Calculated properties

DFT-r2SCAN gives Sc₃HfZr₂N₆ (C2/m) a Fermi-level DOS projected onto Sc 3d orbitals (per eV per Sc atom) of 0.29, a Fermi-level DOS projected onto Hf 5d orbitals (per eV per Hf atom) of 0.32, a Fermi-level DOS projected onto Zr 4d orbitals (per eV per Zr atom) of 0.52 and a Fermi-level DOS projected onto N 2p orbitals (per eV per N atom) of 0.084. DFT-r2SCAN gives TaMnRuSn (F-43m) an occupation n_5s per Sn atom of 1.2, an occupied Sn 5s band center relative to the valence band maximum of -9.40 eV, an occupation n_5p per Sn atom of 2.9 and an occupied Sn 5p band center relative to the valence band maximum of -4.65 eV. DFT-r2SCAN predicts that BaZn5 (Cmcm) has a Vzz at the Ba nucleus of -7.83 ×10²¹ V/m², an asymmetry parameter η of the Ba EFG tensor of 0.57, an absolute value of eQV_zz/h at the barium nucleus of 44.7 MHz and a highest zero-field quadrupole resonance frequency of the Ba nuclei of 23.5 MHz. DFT-r2SCAN gives CaGdPd4In2 (P-6m2) an absolute value of eQV_zz/h at the gadolinium nucleus of 279 MHz, a highest zero-field quadrupole resonance frequency of the Gd nuclei of 140 MHz, a Vzz at the In nucleus of 18.0 ×10²¹ V/m², an asymmetry parameter η of the In EFG tensor of 0.00, an absolute value of eQV_zz/h at the indium nucleus of 336 MHz and a highest zero-field quadrupole resonance frequency of the In nuclei of 55.9 MHz. DFT-HSE06 gives La2OsO5 (I4/m) a largest magnitude of the magnetisation integrated over one Os-centred atomic sphere of 0.66 μB. DFT-r2SCAN gives Sc₈AsSe₃S₄ (R-3m) a ρλ along the worst axis of 23.8 ×10⁻¹⁶ Ω m². DFT-r2SCAN gives Mn₂Sb₃ (R-3c) a Fermi-level DOS projected onto Mn 3d orbitals (per eV per Mn atom) of 0.40, a Fermi-level DOS projected onto Sb 5s orbitals (per eV per Sb atom) of 0.030 and a Fermi-level DOS projected onto Sb 5p orbitals (per eV per Sb atom) of 0.36. DFT-r2SCAN predicts that Y₆Pd₂In (Immm) has a Bader partial charge averaged over Y sites of 1.16 e, a Bader partial charge averaged over Pd sites of -2.29 e and a Bader partial charge averaged over In sites of -2.39 e.